DFT results

Compound; Space group; System; Theory; Remark; Result
tetragonal KBa2PdH5; I4/mcm, tetragonal; element: H, temperature: 600, vacancies: 2; PET-MAD, by classical dynamics; -; "base-10 logarithm of the hydrogen tracer diffusivity D* (or its upper bound) at 600 K and 2% vacancies on the H sublattice, by MD using a universal MLIP -6.19 cm²/s; log σ_ion (or upper bound) for H from uMLIP MD at T = 600 K and 2% H-site vacancy concentration -1.33 S/cm; activation energy of hydrogen self-diffusion with 2% vacancies on the hydrogen sublattice from molecular dynamics with a universal machine-learning interatomic potential 0.61 eV"
perovskite sodium magnesium hydride; -; element: H, temperature: 600, vacancies: 2; PET-MAD, by classical dynamics; -; "base-10 logarithm of the hydrogen tracer diffusivity D* (or its upper bound) at 600 K and 2% vacancies on the H sublattice, by MD using a universal MLIP -6.03 cm²/s; log σ_ion (or upper bound) for H from uMLIP MD at T = 600 K and 2% H-site vacancy concentration -0.63 S/cm; activation energy of hydrogen self-diffusion with 2% vacancies on the hydrogen sublattice from molecular dynamics with a universal machine-learning interatomic potential 0.27 eV"
orthorhombic BaCaH4; Pmc2_1, orthorhombic; element: H, temperature: 600, vacancies: 2; PET-MAD, by classical dynamics; an upper limit; "base-10 logarithm of the hydrogen tracer diffusivity D* (or its upper bound) at 600 K and 2% vacancies on the H sublattice, by MD using a universal MLIP -5.79 cm²/s; log σ_ion (or upper bound) for H from uMLIP MD at T = 600 K and 2% H-site vacancy concentration -0.38 S/cm"
orthorhombic Sr2PtH6; Cmce, orthorhombic; element: H, temperature: 600, vacancies: 2; PET-MAD, by classical dynamics; an upper limit; "base-10 logarithm of the hydrogen tracer diffusivity D* (or its upper bound) at 600 K and 2% vacancies on the H sublattice, by MD using a universal MLIP -7.83 cm²/s; log σ_ion (or upper bound) for H from uMLIP MD at T = 600 K and 2% H-site vacancy concentration -2.63 S/cm"
monoclinic CsNa2BaH5; C2, monoclinic; element: H, temperature: 600, vacancies: 2; PET-MAD, by classical dynamics; -; "base-10 logarithm of the hydrogen tracer diffusivity D* (or its upper bound) at 600 K and 2% vacancies on the H sublattice, by MD using a universal MLIP -4.80 cm²/s; log σ_ion (or upper bound) for H from uMLIP MD at T = 600 K and 2% H-site vacancy concentration 0.43 S/cm; activation energy of hydrogen self-diffusion with 2% vacancies on the hydrogen sublattice from molecular dynamics with a universal machine-learning interatomic potential 0.23 eV"